Computed values

| Formula | Space group | System | Functional | Remark | Result |
|---|---|---|---|---|---|
| IGZO | P2/m, No. 10 | Hf substituting for In neighboring an In vacancy, Ga and Zn ordered in rows, charge -1, spin 1/2, on the In site with 6 O at a mean 2.19 Å and the In site with 6 O at a mean 2.19 Å, about C1 symmetry, nucleus: Zn with 5 O at 1.97 to 2.20 Å, 2.02 Å from the atom with the most spin | HSE06 | the isotropic part lacks core polarization | principal ⁶⁷Zn hyperfine value (smallest in size) -13.7 MHz; principal ⁶⁷Zn hyperfine value (middle in size) -19.4 MHz; principal ⁶⁷Zn hyperfine value (largest in size) -19.9 MHz |
| gas-phase reaction TaEtF4 → TaEtF3 + F | - | - | a collision-limit estimate on PBE0-D3(BJ) | not checked against measurements | log10 of an upper bound on the high-pressure rate constant in s⁻¹ (200 °C) -46.1; log10 of an upper bound on the high-pressure rate constant in s⁻¹ (300 °C) -35.0; log10 of an upper bound on the high-pressure rate constant in s⁻¹ (400 °C) -27.2 |
| sapphire (aluminium oxide) | - | Al vacancy, in its lowest form at each charge | HSE06 | the supercell may bias an open shell's anisotropy; not checked against measurements | change in formation energy at a hydrostatic volume change of -1.5% (charge -1, Fermi level at the valence band top) 108 meV; change in formation energy at a hydrostatic volume change of +1.5% (charge -1, Fermi level at the valence band top) -122 meV; change in formation energy at -2% biaxial strain in the (001) plane (charge -1, Fermi level at the valence band top) -2 meV; change in formation energy at +2% biaxial strain in the (001) plane (charge -1, Fermi level at the valence band top) -381 meV; change in formation energy at -1% strain under uniaxial stress along [100] in the most favourable orientation (charge -1, Fermi level at the valence band top) -7 meV; change in formation energy at +1% strain under uniaxial stress along [100] in the most favourable orientation (charge -1, Fermi level at the valence band top) -77 meV |
| reaction Ir(Cp)* + H* → Ir* + CpH* on Ir(211) | - | - | rev-vdW-DF2 | this method puts whole depositions too far uphill | reaction energy (each species adsorbed separately) 0.27 eV |